First-principles data

O vacancy near the interface of nitrided SiO2 on 4H-SiC(11-20), 0.6 Å deep in the a-SiO2 layer measured from interface 1, bonded to 2 Si | hybrid DFT (HSE06) (remark: one site in one model; shallow levels aren't counted) | stable charge with the Fermi level at the VBM of 4H-SiC: 2 e | stable charge with the Fermi level at the CBM of 4H-SiC: 0.00 e